First-principles data

HSE06 predicts that O-deficient site (V_O) with 2 H added, close to the a-Al2O3/a-InGa3Zn2O8 interface (in the amorphous InGa3Zn2O8, 1.1 Å away from interface 1) (remark: one site in one model) has a total spin magnetic moment (q = +2) of 0.00 μ_B. HSE06 gives a Ga vacancy near the interface of Al2O3 on GaN(0001) (4.2 Å inside GaN from its N-polar (000-1) interface with Al2O3 (interface 2), bonded to 4 N) (remark: one site in one model) a total spin magnetic moment (q = -3) of 0.00 μ_B and a d_min(N–N) across the vacancy, q = -3 of 3.51 Å. HSE06 gives near-interface H interstitial in SiO2/Si(110) (3.4 Å into the Si from interface 2, bonded to 2 Si at charge +1, bonded to 1 Si at charge -1) (remark: one site in one model; its depth differs with its charge) a total spin magnetic moment (q = +1) of 0.00 μ_B, a H–Si bond length, the shortest bond of the H atom, in charge state +1 of 1.599 Å and an intrinsic atomic orbital (IAO) partial charge of H in charge state +1 of -0.14 e. HSE06 predicts that near-interface H interstitial in GeO2/Ge(001) (on the a-GeO2 side, 3.7 Å from interface 1, bonds to O: 1 at charge +1, 1 at charge -1) (remark: one site in one model) has a total spin magnetic moment (q = +1) of 0.00 μ_B, a H–O bond length, the shortest bond of the H atom, in charge state +1 of 0.989 Å and an intrinsic atomic orbital (IAO) partial charge of H in charge state +1 of 0.41 e.